crystal	symmetry	method	electronic DOS in a window of about ±0.4 eV centered on the Fermi energy [states/eV per atom]
zirconium tantalum carbide ZrTaC2	#74	GGA-PBE	0.271